DFT results

| Formula | System | Functional | Remark | Minimum Ni–Si bond length [Å] | Longest Ni-Si bond distance [Å] | Substrate–adsorbate bond distance d(Ni–Zn) [Å] |
|---|---|---|---|---|---|---|
| bare NiSi(010), in the setting Pnma, whose b is the shortest axis | surface Ni atom (bonded to 6 Si, and to Zn of the adsorbate; 1.4 Å below the adsorbate-free surface's top heavy atom) beside reacted ZnEt2 (split into C2H5Zn (on Ni and Si) and C2H5 (on Si)), coverage 0.44 per nm² | r2SCAN+rVV10 | the thin slab distorts; the surface is metastable, as it has a lower form; other products may be lower | 2.31 | 2.50 | 2.81 |